Q: What does r2SCAN give for the arsenic–carbon complex (As_Si–C_i) in 4H-SiC (P63mc, no. 186) (4H host, defect of charge -1 at the Si site having 4 C atoms between 1.89 and 1.90 Å away) (remark: such values missed their lab check)?
A: The initial-state C 1s core-level binding energy shift relative to the pristine crystal for an atom 0.9 Å from the defect center is -1.10 eV, the initial-state C 1s core-level binding energy shift relative to the pristine crystal for an atom 2.0 Å from the defect center is -0.19 eV, the initial-state C 1s core-level binding energy shift relative to the pristine crystal for an atom 2.1 Å from the defect center is -1.18 eV, the initial-state C 1s core-level binding energy shift relative to the pristine crystal for an atom 2.3 Å from the defect center is 0.24 eV, the initial-state C 1s core-level binding energy shift relative to the pristine crystal for an atom 2.4 Å from the defect center is 0.34 eV and the initial-state C 1s core-level binding energy shift relative to the pristine crystal for an atom 3.2 Å from the defect center is -0.96 eV.